PET-OMat-S (machine-learned potential) run on rhombohedral Ga3In4P5Sb2 [R3m] finished: lowest optical phonon at the zone centre (negative if imaginary) = -26.58 cm⁻¹
GFN1-xTB (tight binding) run on trigonal GaIn5P5As [P3m1] finished: lowest optical phonon at the zone centre (negative if imaginary) = 23.87 cm⁻¹